Relaxed structures from a DFT study of an O vacancy near the interface of SiO2 on Ge(001)

They can include metastable forms and reference structures, such as a clean host or a free molecule. Learned potentials proposed many of the starting structures, and made any amorphous part.

A periodic cell (Ge96H4O70Si30), relaxed in r2SCAN:
200
Lattice="11.3532 0 0 0 11.3532 0 -0.0758 -0.4005 28.642" pbc="T T T"
O 0.002 5.664 0.352
O 5.599 11.223 0.377
Ge 7.078 6.87 0.731
Ge 9.786 10.099 0.677
Ge 10.208 4.444 0.933
Ge 6.696 1.097 1.029
Ge 3.638 3.697 1.016
Ge 4.488 10.033 1.05
Ge 1.989 1.85 1.085
Ge 1.133 6.786 1.128
Ge 5.71 8.331 2.248
Ge 11.177 8.577 2.159
Ge 0.029 2.748 2.259
Ge 5.477 2.751 2.318
Ge 8.466 5.549 2.259
Ge 8.423 11.283 2.304
Ge 2.714 5.471 2.413
Ge 2.85 11.301 2.369
Ge 1.333 9.85 3.647
Ge 9.899 1.344 3.661
Ge 7.019 4.132 3.66
Ge 4.224 6.943 3.669
Ge 9.85 7.071 3.652
Ge 7.089 9.773 3.725
Ge 4.238 1.294 3.853
Ge 1.309 4.122 3.855
Ge 8.456 2.735 5.091
Ge 5.634 5.551 5.118
Ge 11.242 5.626 5.131
Ge 2.77 8.4 5.054
Ge 11.296 11.258 5.104
Ge 2.773 2.706 5.218
Ge 8.476 8.394 5.169
Ge 5.663 11.194 5.17
Ge 9.838 4.182 6.535
Ge 1.362 7.002 6.538
Ge 4.175 9.794 6.532
Ge 1.339 1.291 6.58
Ge 7.076 1.297 6.552
Ge 4.216 4.148 6.57
Ge 7.033 6.971 6.552
Ge 9.897 9.831 6.554
Ge 11.275 2.753 7.942
Ge 5.598 8.382 7.946
Ge 5.634 2.712 7.972
Ge 2.78 5.569 7.962
Ge 8.436 5.565 7.987
Ge 11.307 8.413 7.982
Ge 2.765 11.217 7.968
Ge 8.476 11.236 7.975
Ge 4.196 1.282 9.38
Ge 9.882 1.328 9.366
Ge 1.359 4.14 9.383
Ge 7.038 4.137 9.407
Ge 4.198 6.978 9.387
Ge 9.87 6.981 9.402
Ge 1.355 9.829 9.418
Ge 7.018 9.805 9.36
Ge 5.608 -0.145 10.797
Ge 11.281 -0.067 10.802
Ge 2.774 2.696 10.803
Ge 8.464 2.703 10.799
Ge 5.606 5.552 10.809
Ge 11.3 5.553 10.812
Ge 2.795 8.405 10.797
Ge 8.425 8.409 10.804
Ge 7.044 1.265 12.196
Ge 4.206 4.106 12.216
Ge 9.895 4.092 12.22
Ge 1.381 6.998 12.198
Ge 7.004 6.986 12.24
Ge 9.82 9.89 12.19
Ge 1.353 1.302 12.269
Ge 4.192 9.808 12.253
Ge 11.291 8.499 13.512
Ge 5.646 2.657 13.611
Ge 2.796 5.543 13.599
Ge 8.448 5.518 13.569
Ge 2.748 -0.156 13.684
Ge 8.402 -0.109 13.708
Ge 11.289 2.699 13.723
Ge 5.571 8.386 13.709
Ge 9.914 6.997 14.824
Ge 4.181 1.283 15.05
Ge 7.077 4.074 15.005
Ge 1.333 4.229 15.079
Ge 4.131 6.961 15.121
Ge 1.34 9.763 15.119
Ge 9.841 1.279 15.17
Ge 6.971 9.8 15.154
Ge 0.358 6.186 16.232
Ge 3.042 3.02 16.311
Ge 5.49 5.316 16.345
Ge 8.688 8.47 16.285
Ge 8.785 3.07 16.442
Ge 2.222 7.858 16.375
Ge 5.527 -0.105 16.543
Ge 11.013 10.918 16.512
H 9.866 4.137 16.601
O 9.97 9.534 16.842
O 4.222 4.209 16.904
O 6.634 0.989 17.386
O 2.44 2.34 17.844
O 6.472 5.69 17.791
O 10.827 6.035 17.782
O 8.256 7.681 17.797
H 2.519 8.201 17.832
O 4.58 10.438 17.834
O 8.362 2.726 18.139
O 5.678 8.087 18.141
O 11.296 0 18.216
Si 6.924 7.092 18.476
Si 7.036 1.943 18.633
O 1.235 4.497 18.753
Si 5.157 9.392 18.938
O 5.858 2.973 18.994
Si 2.209 3.275 19.14
Si 0.127 5.582 19.19
O 8.944 10.603 19.315
Si 10.546 10.75 19.527
O 3.556 3.959 19.68
O 6.408 10.009 19.726
O 0.815 6.88 19.877
O 11.056 9.263 19.897
O 7.281 1.11 19.99
O 4.054 8.911 19.998
Si 5.064 3.742 20.149
O 7.247 7.031 20.082
O 10.394 4.919 20.17
Si 7.638 10.906 20.208
O 1.612 2.403 20.362
O 5.612 5.205 20.469
O 10.827 0.393 20.769
Si 0.491 8.19 20.771
Si 6.868 5.89 21.183
O 9.531 2.644 21.257
O 8.073 4.831 21.334
O 1.851 8.884 21.315
Si 9.572 4.257 21.387
Si 3.389 8.398 21.371
O 3.366 6.771 21.47
O 5.104 2.969 21.572
O 1.668 4.55 21.848
O 7.888 10.615 21.771
Si 10.428 1.454 21.912
Si 1.612 2.901 21.908
O 11.055 7.67 22.096
Si 2.667 5.694 22.473
O 0.358 2.167 22.585
O 4.155 9.059 22.635
O 6.42 6.396 22.67
O 2.877 2.434 22.781
O 10.307 4.595 22.801
Si 4.251 3.273 22.918
O 9.666 0.658 23.099
Si 8.179 0.043 23.158
O 3.87 4.838 23.158
O 7.164 1.286 23.349
O 4.838 0.147 23.498
O 1.772 6.592 23.483
Si 0.372 7.423 23.559
Si 4.311 10.034 23.919
O 5.107 2.716 24.149
O 8.319 5.447 24.107
Si 5.789 1.256 24.189
Si 9.89 5.21 24.234
Si 6.997 6.328 24.197
O 0.624 8.873 24.211
O 7.938 10.354 24.368
O 10.699 6.584 24.473
O 7.422 7.816 24.617
O 2.87 10.249 24.604
O 5.432 9.447 24.942
Si 7.029 9.276 25.162
Si 1.605 9.535 25.295
O 6.15 5.634 25.414
O 10.068 4.282 25.548
O 6.083 0.923 25.752
O 8.274 2.401 26.027
O 2.194 8.352 26.233
O 0.75 10.583 26.196
H 9.743 8.198 26.545
Si 8.893 3.82 26.589
Si 6.874 1.946 26.732
O 7.465 9.324 26.735
Si 6.684 4.811 26.755
O 5.99 3.318 26.877
Si 8.675 8.546 27.508
Si 2.417 8.363 27.827
Si 0.762 10.854 27.797
O 9.525 3.46 28.036
O 1.621 0.844 28.066
O 7.255 1.304 28.149
O 6.137 5.562 28.117
H 3.897 3.657 28.221
O 3.921 8.802 28.2
O 8.198 7.208 28.274
O 2.04 6.915 28.397
O 1.431 9.51 28.469
O 10.694 -0.344 28.551

A periodic cell (Ge96H4O70Si30), relaxed in HSE06:
200
Lattice="11.3532 0 0 0 11.3532 0 -0.0758 -0.4005 28.642" pbc="T T T"
O 11.348 5.666 0.365
O 5.599 11.217 0.389
Ge 7.076 6.865 0.735
Ge 9.804 10.1 0.666
Ge 10.21 4.443 0.932
Ge 6.693 1.092 1.025
Ge 3.644 3.691 1.018
Ge 1.993 1.847 1.084
Ge 1.134 6.784 1.115
Ge 4.494 10.025 1.054
Ge 11.183 8.573 2.155
Ge 0.033 2.746 2.256
Ge 5.476 2.74 2.324
Ge 8.467 5.542 2.26
Ge 5.713 8.323 2.253
Ge 8.429 11.278 2.291
Ge 2.716 5.471 2.404
Ge 2.851 11.294 2.365
Ge 9.851 7.067 3.647
Ge 1.333 9.845 3.645
Ge 9.9 1.341 3.653
Ge 7.019 4.125 3.659
Ge 4.223 6.938 3.668
Ge 7.096 9.768 3.719
Ge 1.312 4.121 3.849
Ge 4.236 1.285 3.854
Ge 8.457 2.728 5.087
Ge 5.632 5.544 5.114
Ge 11.242 5.623 5.124
Ge 2.769 8.394 5.051
Ge 11.294 11.254 5.098
Ge 2.772 2.701 5.213
Ge 8.479 8.389 5.165
Ge 5.666 11.184 5.165
Ge 7.076 1.29 6.546
Ge 9.838 4.175 6.528
Ge 1.362 6.996 6.533
Ge 7.033 6.965 6.546
Ge 4.175 9.787 6.527
Ge 9.898 9.826 6.55
Ge 1.337 1.285 6.574
Ge 4.216 4.141 6.566
Ge 11.272 2.745 7.936
Ge 5.597 8.373 7.94
Ge 5.633 2.703 7.966
Ge 2.778 5.562 7.956
Ge 8.435 5.557 7.98
Ge 11.306 8.406 7.977
Ge 2.763 11.209 7.96
Ge 8.474 11.229 7.97
Ge 4.194 1.273 9.372
Ge 9.88 1.32 9.361
Ge 1.357 4.131 9.375
Ge 7.037 4.128 9.401
Ge 4.197 6.968 9.381
Ge 9.868 6.973 9.394
Ge 1.354 9.821 9.412
Ge 7.015 9.798 9.353
Ge 11.279 -0.077 10.796
Ge 2.771 2.686 10.793
Ge 8.46 2.694 10.793
Ge 5.603 5.542 10.803
Ge 11.298 5.543 10.802
Ge 2.791 8.394 10.789
Ge 8.422 8.401 10.794
Ge 5.604 11.198 10.791
Ge 7.04 1.254 12.191
Ge 4.203 4.092 12.207
Ge 9.894 4.082 12.211
Ge 1.378 6.986 12.189
Ge 7.001 6.979 12.23
Ge 4.185 9.798 12.245
Ge 9.816 9.879 12.182
Ge 1.351 1.292 12.262
Ge 11.287 8.484 13.501
Ge 5.638 2.645 13.605
Ge 2.791 5.528 13.588
Ge 8.446 5.509 13.556
Ge 2.741 -0.168 13.678
Ge 8.398 -0.122 13.699
Ge 11.286 2.689 13.713
Ge 5.566 8.376 13.696
Ge 9.913 6.983 14.816
Ge 4.174 1.266 15.047
Ge 7.073 4.069 14.989
Ge 1.331 4.214 15.07
Ge 4.128 6.946 15.101
Ge 1.329 9.749 15.107
Ge 6.964 9.789 15.143
Ge 9.841 1.266 15.157
Ge 0.36 6.169 16.224
Ge 3.034 3.002 16.309
Ge 5.482 5.305 16.331
Ge 8.68 8.456 16.269
Ge 8.783 3.061 16.42
Ge 2.221 7.844 16.353
Ge 5.529 -0.114 16.542
Ge 11.002 10.902 16.502
H 9.869 4.128 16.566
O 9.936 9.542 16.821
O 4.226 4.186 16.864
O 6.628 0.986 17.377
O 2.439 2.343 17.848
O 6.441 5.686 17.783
O 10.851 6.016 17.78
O 8.246 7.643 17.763
H 2.523 8.186 17.81
O 4.597 10.43 17.837
O 8.355 2.723 18.11
O 5.689 8.088 18.145
O 11.295 -0.021 18.201
Si 6.92 7.075 18.465
Si 7.044 1.933 18.621
O 1.235 4.479 18.78
Si 5.171 9.389 18.943
O 5.868 2.95 19.009
Si 2.233 3.276 19.148
Si 0.139 5.579 19.195
O 8.965 10.574 19.333
Si 10.564 10.744 19.525
O 3.582 3.986 19.639
O 6.42 10.006 19.728
O 0.823 6.882 19.874
O 11.089 9.269 19.908
O 7.315 1.096 19.968
O 4.071 8.904 20.002
Si 5.069 3.732 20.149
O 7.256 7.008 20.066
O 10.407 4.931 20.182
Si 7.654 10.895 20.207
O 1.688 2.395 20.386
O 5.641 5.177 20.49
O 10.847 0.408 20.747
Si 0.514 8.188 20.776
Si 6.892 5.882 21.183
O 9.553 2.651 21.257
O 8.099 4.835 21.348
O 1.875 8.876 21.316
Si 9.594 4.261 21.396
Si 3.412 8.397 21.377
O 3.388 6.772 21.491
O 5.055 2.949 21.564
O 7.891 10.614 21.771
Si 10.446 1.456 21.899
Si 1.641 2.898 21.927
O 1.703 4.543 21.857
O 11.084 7.671 22.103
Si 2.69 5.692 22.488
O 0.372 2.166 22.575
O 4.177 9.069 22.632
O 6.452 6.4 22.666
O 2.874 2.44 22.846
O 10.324 4.59 22.812
Si 4.253 3.271 22.933
O 9.684 0.651 23.078
Si 8.198 0.039 23.153
O 3.89 4.838 23.173
O 7.187 1.28 23.354
O 4.854 0.156 23.5
O 1.788 6.584 23.491
Si 0.394 7.42 23.565
Si 4.333 10.042 23.915
O 5.142 2.722 24.139
O 8.342 5.455 24.116
Si 5.811 1.258 24.187
Si 9.909 5.211 24.241
Si 7.02 6.335 24.192
O 0.649 8.868 24.216
O 7.965 10.354 24.364
O 10.721 6.582 24.475
O 7.439 7.824 24.604
O 2.893 10.25 24.597
O 5.459 9.457 24.932
Si 7.053 9.28 25.154
Si 1.63 9.54 25.291
O 6.173 5.647 25.41
O 10.077 4.286 25.555
O 6.095 0.934 25.751
O 8.281 2.406 26.037
O 2.223 8.364 26.229
O 0.775 10.589 26.186
H 9.741 8.156 26.549
Si 8.899 3.824 26.589
Si 6.877 1.958 26.731
Si 6.696 4.817 26.747
O 7.488 9.322 26.725
O 5.997 3.331 26.864
Si 8.685 8.541 27.509
Si 2.425 8.362 27.823
Si 0.779 10.858 27.786
O 9.521 3.472 28.039
O 1.626 0.849 28.065
O 6.155 5.566 28.108
O 7.236 1.323 28.153
H 3.912 3.645 28.221
O 3.927 8.775 28.222
O 8.19 7.234 28.308
O 2.021 6.919 28.378
O 10.709 -0.355 28.534
O 1.452 9.519 28.458

A periodic cell (Ge192H8O141Si60), relaxed in HSE06:
401
Lattice="11.3532 11.3532 0 -11.3532 11.3532 0 -0.0758 -0.4005 28.642" pbc="T T T"
O -0.022 5.7 0.37
O -5.745 11.182 0.396
O 5.626 11.234 0.356
O -0.006 17.012 0.362
Ge -1.514 10.111 0.629
Ge 9.805 10.093 0.662
Ge -4.273 18.21 0.721
Ge -4.426 6.869 0.807
Ge -1.073 4.379 0.887
Ge -1.141 15.786 0.927
Ge 3.655 3.677 1.012
Ge 4.518 10.045 1.031
Ge -4.658 12.421 1.024
Ge 6.69 12.47 1.033
Ge 3.652 15.043 1.04
Ge 1.147 6.79 1.118
Ge -6.87 10.014 1.065
Ge -9.359 13.19 1.092
Ge 1.998 13.201 1.084
Ge 1.132 18.125 1.124
Ge -0.177 8.571 2.143
Ge -2.916 5.471 2.156
Ge 5.722 8.327 2.237
Ge -0.177 19.92 2.158
Ge 0.063 2.738 2.302
Ge -5.715 8.313 2.335
Ge -2.917 11.242 2.274
Ge 8.438 11.286 2.281
Ge -5.872 14.08 2.324
Ge 0.026 14.08 2.255
Ge -2.888 16.888 2.253
Ge 2.736 5.463 2.393
Ge -8.511 11.287 2.371
Ge 2.849 11.286 2.353
Ge 5.462 14.083 2.363
Ge 2.713 16.816 2.421
Ge -1.537 7.026 3.575
Ge 1.329 9.837 3.633
Ge -1.466 12.671 3.642
Ge -1.515 18.417 3.642
Ge 1.323 21.193 3.648
Ge 4.232 6.943 3.656
Ge -4.264 9.755 3.721
Ge 7.101 9.771 3.706
Ge 9.897 12.691 3.661
Ge -4.334 15.473 3.652
Ge 7.025 15.47 3.654
Ge 4.177 18.282 3.727
Ge 1.298 15.463 3.85
Ge 1.339 4.13 3.865
Ge -7.119 12.631 3.854
Ge 4.214 12.623 3.866
Ge 2.767 8.391 5.043
Ge -0.128 5.624 5.1
Ge -2.876 8.353 5.142
Ge -0.06 11.245 5.093
Ge 11.291 11.25 5.106
Ge -2.9 14.069 5.083
Ge 8.452 14.076 5.096
Ge -5.721 16.895 5.109
Ge 5.63 16.883 5.121
Ge -0.123 16.972 5.124
Ge 2.735 19.748 5.086
Ge -5.687 11.179 5.168
Ge 5.663 11.177 5.163
Ge 2.758 14.049 5.221
Ge -8.569 14.051 5.224
Ge -2.879 19.742 5.166
Ge -1.513 4.174 6.521
Ge -4.321 6.953 6.545
Ge 1.348 6.993 6.515
Ge 7.032 6.96 6.541
Ge -7.18 9.785 6.53
Ge -1.459 9.803 6.526
Ge 4.176 9.778 6.522
Ge -4.282 12.637 6.546
Ge 7.069 12.634 6.547
Ge -1.521 15.521 6.523
Ge 1.336 18.342 6.549
Ge 1.34 1.282 6.576
Ge 9.893 9.822 6.551
Ge 1.329 12.629 6.577
Ge -7.132 15.493 6.569
Ge 4.21 15.481 6.569
Ge -0.082 2.743 7.935
Ge 2.769 5.56 7.947
Ge -5.758 8.365 7.942
Ge 5.595 8.366 7.942
Ge -0.087 14.093 7.937
Ge -2.917 5.548 7.984
Ge -0.051 8.4 7.974
Ge -8.591 11.206 7.969
Ge -2.88 11.212 7.959
Ge 2.763 11.201 7.961
Ge 8.468 11.223 7.974
Ge 5.628 14.048 7.973
Ge -5.718 14.055 7.973
Ge -2.92 16.904 7.983
Ge 2.772 16.909 7.958
Ge -0.063 19.755 7.994
Ge -4.341 9.793 9.35
Ge 1.356 4.128 9.371
Ge -1.487 6.97 9.393
Ge 4.191 6.963 9.374
Ge 1.352 9.815 9.409
Ge 7.01 9.793 9.354
Ge -7.161 12.625 9.375
Ge 4.191 12.618 9.375
Ge -1.479 12.662 9.352
Ge 9.877 12.67 9.358
Ge -4.317 15.477 9.404
Ge 1.353 15.478 9.374
Ge 7.034 15.474 9.402
Ge -1.497 18.322 9.404
Ge 4.193 18.315 9.38
Ge 1.35 21.171 9.417
Ge -0.081 -0.079 10.803
Ge 2.768 2.686 10.798
Ge -0.054 5.54 10.802
Ge 5.599 5.54 10.804
Ge -8.565 8.388 10.795
Ge -2.935 8.398 10.796
Ge 2.79 8.389 10.789
Ge 8.413 8.399 10.805
Ge -5.75 11.195 10.796
Ge 5.602 11.193 10.8
Ge -0.078 11.273 10.796
Ge -2.892 14.039 10.796
Ge 2.768 14.036 10.797
Ge 8.459 14.041 10.799
Ge -0.057 16.894 10.806
Ge 5.6 16.89 10.807
Ge -1.458 4.08 12.211
Ge 4.202 4.09 12.206
Ge -4.358 6.979 12.232
Ge 1.38 6.98 12.187
Ge 6.992 6.978 12.236
Ge -7.171 9.796 12.246
Ge 4.182 9.792 12.246
Ge -1.542 9.878 12.177
Ge 9.808 9.88 12.188
Ge -4.311 12.603 12.19
Ge 7.041 12.601 12.194
Ge -1.46 15.432 12.213
Ge 4.2 15.44 12.21
Ge 1.375 18.334 12.193
Ge 1.347 1.292 12.264
Ge 1.348 12.644 12.26
Ge -0.067 8.481 13.493
Ge -0.071 19.835 13.506
Ge -2.913 5.503 13.556
Ge 2.793 5.527 13.589
Ge -5.716 13.992 13.606
Ge 5.636 13.988 13.612
Ge -2.915 16.857 13.561
Ge 2.788 16.878 13.592
Ge -0.073 2.685 13.719
Ge -5.79 8.38 13.702
Ge 5.563 8.378 13.705
Ge -8.614 11.186 13.686
Ge -2.956 11.227 13.702
Ge 2.741 11.186 13.681
Ge 8.394 11.229 13.715
Ge -0.072 14.036 13.715
Ge -1.437 6.976 14.806
Ge -1.443 18.329 14.82
Ge -4.28 4.062 14.991
Ge -7.18 12.623 15.047
Ge -4.283 15.414 14.994
Ge 1.325 4.215 15.066
Ge 4.129 6.943 15.103
Ge 1.331 9.745 15.099
Ge -4.385 9.786 15.143
Ge 4.171 12.615 15.053
Ge 1.32 15.566 15.07
Ge 4.124 18.301 15.099
Ge 1.326 21.1 15.113
Ge -1.514 1.268 15.167
Ge 6.962 9.783 15.152
Ge -1.511 12.614 15.156
Ge 0.365 6.175 16.213
Ge 0.355 17.52 16.228
Ge 3.035 3.008 16.31
Ge 5.48 5.3 16.341
Ge 2.228 7.849 16.348
Ge -2.662 8.451 16.261
Ge 3.029 14.356 16.311
Ge 5.476 16.655 16.328
Ge -2.67 19.806 16.278
Ge -2.572 3.063 16.43
Ge -2.564 14.412 16.415
Ge 2.222 19.198 16.356
Ge -0.347 10.894 16.503
Ge 11 10.901 16.519
Ge -5.815 11.251 16.537
H -1.475 15.481 16.549
H -1.485 4.133 16.578
Ge 5.525 11.237 16.553
O -1.431 9.553 16.835
O -1.443 20.917 16.845
O 4.228 4.181 16.887
O 4.225 15.534 16.865
O 6.624 12.342 17.381
O -4.722 12.359 17.371
O -3.1 7.623 17.745
O 2.427 2.345 17.843
O -4.926 5.685 17.784
O -0.489 6.038 17.772
H 2.523 8.189 17.808
O -6.746 10.444 17.832
O -4.915 17.043 17.79
O -0.508 17.37 17.783
O -3.107 18.995 17.772
H 2.529 19.537 17.814
O 4.597 10.434 17.854
O 2.434 13.699 17.851
O -3.004 2.726 18.119
O -5.65 8.101 18.127
O -2.979 14.079 18.109
O -0.065 -0.018 18.218
O 5.689 8.093 18.157
O -0.048 11.325 18.2
Si -4.43 7.075 18.451
Si 6.919 7.077 18.473
Si -4.296 13.296 18.619
Si 7.034 13.292 18.625
O 1.285 4.524 18.754
O 1.21 15.817 18.795
Si -6.174 9.395 18.932
Si 5.169 9.39 18.959
O -5.459 14.324 19.016
O 5.859 14.315 19.002
Si 2.226 3.281 19.14
Si 0.158 5.591 19.179
Si 2.229 14.629 19.152
Si 0.125 16.932 19.2
O -2.382 10.575 19.331
O 8.958 10.593 19.36
Si -0.784 10.747 19.526
Si 10.559 10.742 19.542
O 3.574 15.357 19.63
O 3.585 3.932 19.676
O -4.929 10.008 19.727
O 6.416 10.007 19.748
O 0.82 6.887 19.888
O -0.26 9.275 19.924
O 0.819 18.23 19.876
O -0.282 20.609 19.902
O -7.284 8.905 19.977
O 4.068 8.901 20.015
O -4.032 12.451 19.961
O 7.292 12.459 19.976
O -0.932 4.896 20.127
O -4.091 7.008 20.05
Si 5.06 15.096 20.142
O -4.097 18.363 20.074
Si -3.694 10.898 20.202
Si 7.641 10.909 20.226
Si -6.267 15.084 20.162
O -0.974 16.305 20.184
O 1.616 2.423 20.364
O 1.709 13.741 20.396
O -5.733 16.549 20.486
O 5.635 16.538 20.491
O -0.502 11.775 20.739
O -0.49 0.382 20.779
Si 0.515 8.192 20.792
Si 0.51 19.539 20.772
O -1.791 2.63 21.239
Si -4.447 5.874 21.16
O -1.801 14.013 21.248
Si -4.476 17.239 21.188
Si -1.754 4.242 21.342
O -3.25 4.81 21.289
Si -7.945 8.396 21.349
O 1.875 8.879 21.339
O 1.873 20.236 21.295
Si 3.415 8.41 21.4
Si -1.776 15.621 21.397
O -3.278 16.18 21.355
O 3.395 6.786 21.533
O 3.378 18.125 21.456
O -6.24 14.319 21.586
O 5.042 14.306 21.553
O -3.458 10.623 21.766
O 7.871 10.64 21.794
Si -0.9 1.449 21.911
Si 1.628 2.908 21.912
O 1.701 4.553 21.862
Si -0.904 12.821 21.891
Si 1.645 14.256 21.932
O 1.699 15.901 21.852
O -0.274 7.671 22.113
O -0.267 19.03 22.106
Si 2.687 5.692 22.509
Si 2.691 17.054 22.467
O 0.373 2.172 22.587
O -7.171 9.054 22.604
O 4.188 9.109 22.638
O 0.372 13.53 22.572
O -1.027 4.611 22.744
O -4.845 6.388 22.652
O 6.438 6.404 22.67
O -8.466 13.778 22.78
O -1.043 15.95 22.811
O 2.874 13.81 22.864
Si -7.095 14.615 22.929
Si 4.254 14.643 22.928
Si -3.148 11.403 23.146
O -1.665 12.02 23.07
O 9.678 12.016 23.095
O 3.881 4.823 23.188
Si 8.188 11.412 23.175
O 3.897 16.211 23.152
O -4.166 12.636 23.359
O 7.188 12.659 23.388
O 1.773 6.573 23.514
O -6.479 11.477 23.495
O 1.801 17.948 23.478
Si 0.375 7.405 23.579
O 4.848 11.549 23.555
Si 0.405 18.778 23.564
Si -6.988 10.003 23.899
Si 4.323 10.072 23.932
O 5.15 14.12 24.14
O -3.006 16.849 24.12
Si -1.428 5.157 24.203
O -3.013 5.352 24.154
Si -4.28 6.322 24.178
O 0.621 8.85 24.241
Si -5.545 12.593 24.189
Si 5.813 12.657 24.223
O -6.242 14.044 24.151
Si -1.445 16.574 24.242
Si -4.345 17.699 24.196
O 0.666 20.224 24.215
O -3.357 10.356 24.35
O 7.945 10.373 24.385
O -0.663 6.553 24.465
O -0.612 17.933 24.479
O -3.805 7.806 24.557
O 7.4 7.841 24.612
O -8.416 10.207 24.61
O 2.865 10.259 24.584
O -5.842 9.393 24.877
O 5.437 9.489 24.962
Si -4.246 9.248 25.113
Si 7.031 9.296 25.171
Si -9.698 9.525 25.294
Si 1.616 9.539 25.292
O -1.119 4.147 25.429
O -5.213 5.734 25.386
O -5.184 16.992 25.407
O -1.286 15.637 25.548
O -5.257 12.268 25.751
O 6.1 12.386 25.797
O -3.071 13.746 26.038
O 8.302 13.812 26.067
O 2.229 8.371 26.228
O -10.543 10.588 26.181
O 0.769 10.593 26.189
O 2.222 19.693 26.238
H -1.622 19.526 26.534
Si -2.147 3.698 26.597
H -1.743 7.868 26.646
Si -2.458 15.168 26.585
O -3.84 9.3 26.687
O 7.476 9.331 26.738
Si -4.477 13.297 26.729
Si -4.66 16.158 26.741
Si -4.811 4.991 26.789
Si 6.882 13.426 26.759
O -3.182 4.924 26.942
O -5.357 14.671 26.856
O 6.016 14.809 26.853
Si 8.679 8.54 27.505
Si -2.713 8.512 27.555
Si 2.44 8.373 27.82
Si -10.567 10.848 27.783
Si 0.803 10.877 27.785
Si 2.424 19.701 27.831
O -1.418 3.24 27.952
O -1.832 14.821 28.033
O -5.408 5.765 28.087
O -9.727 12.194 28.075
O 1.661 12.218 28.053
O -5.2 16.904 28.104
H 3.919 3.63 28.213
O -7.43 8.766 28.231
O 3.945 8.79 28.204
O -4.126 12.663 28.153
O 7.21 12.831 28.206
H 3.929 15.002 28.246
O -3.165 18.572 28.283
O 2.037 6.932 28.382
O 2.019 18.259 28.389
O -9.904 9.508 28.46
O 1.473 9.535 28.455
O 10.705 10.981 28.508
O -3.339 7.484 28.613
O -0.605 11.036 28.555
